First-principles data

formula; space group; case; method; remark; result
orthorhombic P1 Pt3 Sr4; Pmm2; point defect Na_Sr (next to 4 P and 3 Pt), 1 in 16; DFT (PBEsol); -; density of states within about 0.4 eV of the Fermi level 0.339 states/eV per atom
tetragonal Ba1 Pt1 Si3; I4mm; (1 0 0) surface, 6.6 Å film; DFT (r2SCAN); -; surface energy 0.89 J/m2
monoclinic C2 Ge3 Pb1 Si14; Pm; -; DFT (r2SCAN); -; formation energy 0.29 eV/atom
trigonal Fe1 Nb6 Sn2; P31m; point defect Sn_Nb⁰ (14-fold site), 27-atom cell; HSEsol; -; density of states within about 0.4 eV of the Fermi level 0.508 states/eV per atom
rhombohedral Al4 Mn1 Pt2; R3̄m; (101̄1) surface, 10.8 Å film; DFT-LDA; -; calculated band gap 0.00 eV
cubic Ba7 Ca1; Fm3̄m; point defect V_Ba⁰ (next to 10 Ba and 2 Ca), 32-atom cell, Ba-rich; SevenNet-0 (machine-learned potential); -; formation energy 0.21 eV
trigonal Ga5 In3 Sb8; P3m1; point defect V_Sb⁰ (site 8 of 8), 48-atom cell, from the pure elements; SCAN+rVV10; doubtful: it includes the strain energy of another functional's geometry; formation energy 1.95 eV
monoclinic Al1 As5 B1 Ga3; Cm; -; sX-LDA; -; "calculated widest gap near the Fermi level 1.071 eV; calculated gap between filled and empty levels 1.071 eV"